DFT results

Q: What does PBEsol give for V8Cr3W (space group C2/m)?
A: The mean Cr–neighbor distance (14 nearest neighbors) is 2.702 Å and the mean W–neighbor distance (14 nearest neighbors) is 2.712 Å.

Task: estimate the HISS result for Hf4TaW3Si4 (space group I-42m) (-2.25% biaxial strain in (001), no Poisson relaxation).
Answer: E_strain 28.32 meV atom⁻¹ and average in-plane stress (tensile positive) -12.65 GPa

Q: What does PBEsol give for NaPVO4 (space group I-4) (on the lattice of NaBVO4)?
A: The lowest Γ-point phonon frequency excluding acoustic modes (imaginary reported as negative) is -89.96 cm-1.

Task: estimate the LDA result for YPtGe3 (space group I4mm).
Answer: cell volume per atom 18.7 Å³/atom

Q: What does HSE06 give for GeSi3 (space group C2/m)?
A: The cell volume per atom is 20.7 Å³/atom.

Q: What does r2SCAN give for PdCu2 (space group C2/m) (4 GPa)?
A: The lowest Γ-point phonon frequency excluding acoustic modes (imaginary reported as negative) is 111.1 cm-1.

Q: What does PET-OMat-S (machine-learned potential) give for Ba2InPO6 (space group Fm-3m) (+1.5% biaxial strain in the (001) plane)?
A: The E_strain is 4.112 meV atom⁻¹ and the average in-plane stress (tensile positive) is 3.309 GPa.

Q: What does HSE06 give for Cs3F2I (space group P-3m1)?
A: The computed band gap is 4.33 eV.

Q: What does BLYP give for TaZr2 (space group Cmmm) (remark: doubtful: it includes the strain energy of another functional's geometry)?
A: The enthalpy of formation is 0.16 eV/atom.

Task: estimate the r2SCAN result for CdO (cadmium monoxide) (space group Cmc21).
Answer: Debye temperature derived from elastic moduli 206.2 K
Experiment gives CdO (NaCl structure, Fm-3m) a Debye temperature of 255 K (diffraction, neutral-atom scattering factors, X-ray Debye-Waller factors).

Task: estimate the r²SCAN+D3(BJ) result for ordered Sn0.5Ge0.5 (space group Pmna).
Answer: near-Fermi-level density of states (DOS, window half-width ≈ 0.2 eV) 0.068 states/eV per atom

Q: What does r2SCAN give for Zr2Si (dizirconium silicide) (space group I4/mcm) ((001) biaxial strain, ε = +1.6%)?
A: The out-of-plane strain normal to (001) is -0.911 %.

Task: estimate the PBEsol result for Ag4Al3 (space group Immm).
Answer: lowest Γ-point phonon frequency excluding acoustic modes (imaginary reported as negative) 56.02 cm-1

Q: What does r2SCAN give for MgZnIn4O8 (space group R3m)?
A: The enthalpy of formation is -1.94 eV/atom.

Task: estimate the r²SCAN+rVV10 result for ZrTi3N4O2 (space group Cm) (remark: doubtful).
Answer: me* 0.79 m_0

Q: What does WC give for Na3Sr3AsSb2 (space group P-62m) (6 GPa)?
A: The cell volume per atom is 25.9 Å³/atom.

Q: What does vdW-DF3-opt1 give for Mg3Pb3Se5Te (space group P3m1)?
A: The enthalpy of formation is -0.74 eV/atom.

Q: What does vdW-DF3-opt2 give for ordered InP0.8Sb0.2 (space group I-4m2)?
A: The enthalpy of formation is -0.14 eV/atom.

Q: What does DD-r²SCANH give for TiOsTe (space group F-43m) (on the lattice of TiFeTe)?
A: The computed minimum direct energy gap is 2.145 eV.

Q: What does PBEsol give for KLiZrF6 (space group P312)?
A: The cell volume per atom is 16.1 Å³/atom.

Q: What does PET-MAD-S 1.6+D3(BJ) (machine-learned potential) give for ordered In0.5Ga0.5At3 (space group C2)?
A: The enthalpy of formation is -0.53 eV/atom.

Task: estimate the HISS+SOC result for MgCd5Se6 (space group R3).
Answer: computed minimum direct energy gap 2.116 eV

Q: What does PBEsol give for ZrNb2W (space group P4/mmm)?
A: The electron-phonon resistivity at 300 K is 27.0 uOhm cm.

Q: What does OFR2 give for TiAg2 (space group Cmcm) (remark: not the ground state; doubtful: it includes the strain energy of another functional's geometry)?
A: The enthalpy of formation is 0.01 eV/atom.